r2SCAN predicts that the coincidence interface of Ru(0001) with β-Si3N4(0001) (25:3 coincidence cell, rotation angle 30°, Si3N4 strained by 2.6% and 2.6%) (remark: an idealized interface) has a shortest Ru-N distance across the interface of 2.09 Å and a shortest Ru-Si distance across the interface of 2.30 Å.